DFT results

| crystal | space group | case | method | remark | surface energy σ [J/m²] |
|---|---|---|---|---|---|
| Th2Ge2As | I4/mmm | (112) surface | r2SCAN+rVV10 | - | 1.04 |
| PtBa(10-12) slab | P63/mmc | - | DFT (PBE) | - | 0.60 |
| Tl2Ta2O7 | Fd-3m | (110) surface | DFT (r2SCAN) | - | 0.92 |
| PaLaO4(101) slab | P4/mmm | - | r2SCAN+rVV10 | - | 0.97 |
| MgYb2Si2(310) slab | P4/mbm | - | r2SCAN+rVV10 | - | 1.41 |
| molybdenum dinitride (MoN2) | P63/mmc | (10-13) face | DFT (r2SCAN) | - | 2.66 |
| AlTi5Sb2(100) slab | I4/mcm | - | DFT (r2SCAN) | - | 1.58 |
| Cu4Cs3Se4(001) slab | P2/m | - | DFT (PBE) | - | 0.19 |
| NiScSi3(100) slab | Cmmm | no spin | DFT (r2SCAN) | - | 1.63 |
| TiCrO5(11-1) slab | Cc | no spin | r2SCAN+rVV10 | may be polar | 0.59 |
| Sc2RePt | Fm-3m | (311) surface, another cut | r2SCAN+rVV10 | - | 1.96 |
| BaSeS(11-1) slab | P-1 | - | r2SCAN+rVV10 | - | 0.46 |
| BaZnGe | P-6m2 | (0001) surface | DFT (PBE) | - | 0.68 |
| AgPdY2(110) slab | Fm-3m | - | DFT (r2SCAN) | - | 1.05 |
| cubic Laves phase Ir2Sr(311) slab | - | - | DFT (PBE) | - | 1.33 |
| CuZr5Sb3(0001) slab | P63/mcm | - | DFT (r2SCAN) | - | 1.48 |